Calculated properties

## amorphous InGaZnO4 with a low mass density of 4.75 g cm⁻³, O atom (neighbours Ga at 1.87 Å (which has 3 O), Zn at 1.93 Å (4 O), In at 2.19 Å (5 O), In at 2.63 Å (4 O); 2.85 Å from the defect) at an O vacancy (charge +1; the missing O was bonded to 2 In and 1 Ga; nearest metals Ga at 1.8 Å, In at 2.1 Å, Zn at 3.3 Å, In at 3.5 Å and In at 3.7 Å)
r2SCAN results
remark: not checked against measurements; a learned potential made the glass; this form is never the stable one in HSE06
isotropic ¹⁷O hyperfine coupling: -93.0 MHz
principal ¹⁷O hyperfine value (smallest in size): -75.0 MHz
principal ¹⁷O hyperfine value (middle in size): -76.0 MHz
principal ¹⁷O hyperfine value (largest in size): -128 MHz